r2SCAN run on La2C2S [C2/c] finished: Vzz(S) = 0.39 ×10²¹ V/m², EFG asymmetry parameter η at the S site = 0.79, magnitude of e²qQ/h at the S site = 0.649 MHz, highest S NQR frequency = 0.356 MHz